First-principles data

Formula  Space group  System  Functional  Remark  Surface energy σ [J/m²]  experiment
titanium carbide(10-12) surface  No. 194  -  DFT (r2SCAN)  -  2.68  TiC (Fm-3m): mean surface energy 1.19 J/m² (face)
Cs4Zn3F10(010) surface  No. 64  -  DFT (r2SCAN)  -  0.34  -
Mn3FeCo4  P4/mmm  (001) surface  DFT (r2SCAN)  -  2.40  -
Nb3Pd2Se2S4(0001) surface  No. 160  -  DFT (r2SCAN)  -  0.04  -
Zr3Ag2Al(102) surface  No. 123  -  DFT (r2SCAN)  -  1.71  -
FeNi2Rh(001) surface  No. 123  -  DFT (r2SCAN)  -  2.52  -
Ba4Bi2Te(211) surface  No. 122  -  r²SCAN+rVV10  perhaps lowered by a distortion  0.60  -
Zr3Ni2Si3  P-62m  (11-21) surface, no spin  DFT (r2SCAN)  -  1.68  -
Ti3Fe2Co4GaGe2(0001) surface  No. 156  -  DFT (r2SCAN)  -  2.13  -
ThNi3(0001) surface  No. 166  no spin  r²SCAN+rVV10  -  1.70  -
PtCu(101) surface  No. 123  -  DFT (r2SCAN)  -  1.64  -
BeSb2O6(210) surface  No. 136  -  DFT (r2SCAN)  -  1.27  -
PdSnTe(100) surface  No. 198  -  DFT (r2SCAN)  -  0.54  -
Mo2N3(11-2) surface  No. 8  -  DFT (r2SCAN)  -  1.99  -
AcSCl  F-43m  (111) surface  DFT (r2SCAN)  may be polar  0.56  -
NaAgSnTe2(001) surface  No. 62  -  r²SCAN+rVV10  -  0.34  -
Pt4SnSi3  P21  (20-1) surface  DFT (r2SCAN)  perhaps lowered by a distortion  0.90  -
CdBeO2  Pna21  (010) surface  DFT (r2SCAN)  -  1.02  -
YThCu6Be4(21-30) surface  No. 191  -  DFT (r2SCAN)  -  1.81  -
ordered Ba1.5Sr0.5C3(22-1) surface  No. 4  -  r²SCAN+rVV10  -  0.76  -
NaY2Al7C7(10-11) surface  No. 160  -  DFT (r2SCAN)  may be polar  1.74  -
WTeSe  P-6m2  (11-28) surface  r²SCAN+rVV10  -  0.89  -
RbW2O6  Pmma  (001) surface  DFT (r2SCAN)  -  0.82  -
C49-titanium disilicide(130) surface  -  -  DFT (r2SCAN)  -  1.73  -